First-principles data

DD-PBE0 run on hydrogen interstitial (H_i) in amorphous Ga-Zn oxide with Ga:Zn = 1:5 (remark: a learned potential made the glass; not checked against measurements; leaves out levels buried in the valence band; some of its traps are shallow in r2SCAN, and may ionise in a larger cell) finished: standard deviation over sites of the filled Kohn-Sham defect level (charge -1, as a hydroxyl beside two trapped electrons) = 0.47 eV
binary-encounter-Bethe (BEB) theory on Hartree-Fock orbitals with an ωB97M-V threshold run on gaseous GeMe(NH2), name: amido(methyl)germanium (remark: not checked against measurements) finished: maximum total electron ionization cross section σ_max = 9.34 Å², E(σ_max) for electron-impact ionization = 66 eV